DFT results

crystal & symmetry & case & method & remark & ΔE$_{sub}$ [eV] \\
\hline
ordered ZnS$_{0.75}$Se$_{0.25}$ & Pmc2$_{1}$, no. 26 & boron substituting for zinc (site 2 of 4), substitution level 1/16 & r²SCAN+D3(BJ) & doubtful: it includes the strain energy of another functional's geometry & 3.9 \\
Cu$_3$Fr$_3$As$_2$ & R$\bar{3}$m, #166 & point defect C$_{As}$, 1 in 8 & r2SCAN meta-GGA & - & 3.7 \\
tetratantalum hafnium pentacarbide (HfTa$_4$C$_5$) & I4/m, #87 & point defect S$_{C}$ (next to 2 Hf and 4 Ta), 1 in 15 & r²SCAN+D3(BJ)+SOC & - & 1.2 \\
AlB2-type magnesium diboride & P6/mmm, #191 & point defect S$_{B}$, 1 in 48 & DFT-LDA & doubtful: it includes the strain energy of another functional's geometry & -0.4 \\
PtV$_7$ & Im$\bar{3}$m, #229 & point defect Al$_{Pt}$, 1 in 4 & r2SCAN meta-GGA & - & 1.3 \\
Ni$_3$VSe$_4$ & P$\bar{4}$3m, #215 & point defect Mn$_{V}$, 1 in 4 & r2SCAN meta-GGA & doubtful: the cells may be in different spin or electronic states, so their differences needn't come from the stated change & 0.6 \\
Ga$_4$Zn$_7$Ag & P$\bar{3}$m1, #164 & point defect Mg$_{Ag}$, 1 in 4 & HSE06 hybrid DFT & - & -0.1 \\
Hf3MoC4 & P-1 & Si substituting for C (next to 5 Hf and 1 Mo), 1 in 16 & HSE06 hybrid DFT & - & 3.4 \\
La$_4$GeAs$_2$ & I$\bar{4}$2d, #122 & point defect Cu$_{Ge}$, 1 in 4 & PET-OMAD-S (machine-learned potential) & - & 1.4 \\
hexagonal tantalum diboride & - & point defect P$_{B}$, 1 in 16 & rMS-RPBEl & doubtful: it includes the strain energy of another functional's geometry & 3.9 \\
Ge$_6$S$_3$SeTe$_2$ & P1, #1 & point defect Bi$_{Te}$ (site 1 of 2), 1 in 4 & HSE06 hybrid DFT & doubtful: it includes the strain energy of another functional's geometry & 0.9 \\
Zn$_2$Cd$_5$Se$_3$Te$_4$ & P1, #1 & point defect Al$_{Cd}$ (site 5 of 5), 1 in 10 & PET-OMat-S (machine-learned potential) & - & 0.1 \\
Ga$_2$TiZr$_2$ & C2/m, #12 & point defect Ta$_{Ti}$, 1 in 7 & r²SCAN+SOC & doubtful: it includes the strain energy of another functional's geometry & 0.5 \\
Hf$_2$GeSiO$_8$ & Cmm2, #35 & point defect In$_{Si}$, 1 in 4 & r2SCAN meta-GGA & - & 4.6 \\
ZnZr$_6$N & P$\bar{1}$, #2 & point defect Nb$_{Zr}$ (13-fold site), 1 in 18 & DFT (PBEsol) & - & 0.5 \\
Ca$_8$As$_5$Se & I$\bar{4}$, #82 & point defect Si$_{As}$ (site 1 of 2), 1 in 10 & DFT-LDA & doubtful: it includes the strain energy of another functional's geometry & 2.4 \\
AlIr$_3$V$_2$ & P4/mmm, #123 & point defect In$_{Al}$, 1 in 4 & DFT (PBEsol) & - & 2.3 \\
WP$_4$ & C2/c, #15 & point defect As$_{P}$ (next to 2 P and 2 W), 1 in 24 & DFT (PBEsol) & - & 0.7 \\
CaSrGe & P31m, #157 & point defect Ba$_{Sr}$, 1 in 9 & HSE06 hybrid DFT & - & 0.1 \\
PdPtSi & Pm, #6 & point defect Ge$_{Si}$ (site 3 of 3), 1 in 12 & DFT (PBEsol) & - & 0.9 \\
Ti2Si3C5 & Imm2 & Ge substituting for C (next to 4 Si), 1 in 25 & r2SCAN meta-GGA & - & 2.7 \\
Hf2IrSi2 & C2/m & Zn substituting for Si, 1 in 12 & SOGGA & doubtful: it includes the strain energy of another functional's geometry & 1.3 \\
Al$_3$Pt$_2$ & P$\bar{3}$m1, #164 & point defect Mo$_{Pt}$, 1 in 18 & PET-OMAD-S (machine-learned potential) & - & 3.6 \\
Cu$_2$Pd$_3$W & P4/mmm, #123 & substitutional vanadium impurity at the W site, 1 in 4 & DFT (PBEsol) & - & -0.4 \\